At the HSE06 level, near-interfacial H_i defect in an a-HfO2/a-Al2O3 stack (on the a-Al2O3 side, 1.9 Å from interface 1, bonds: 1 O at charge +1, 2 Al at charge -1) (remark: one site in one model; the H stays a proton, with its electrons on the stack's own atoms) shows a net magnetic moment (spin only) in charge state 0 of 1 Bohr magnetons, a H–O bond length, the shortest bond of the H atom, in charge state 0 of 1.016 angstrom, a Q(H) from IAO analysis, charge state 0 of 0.28 e and a highest Hirshfeld atomic spin density, on Al, q = 0 of 0.30 Bohr magnetons.